Simulation summary

compound	symmetry	functional	largest atomic moment [μB]	magnetisation [T]	lead of parallel spins over the best other order [meV per magnetic atom]
AlCr2N3	No. 164	r2SCAN+rVV10	2.31	0.00	-254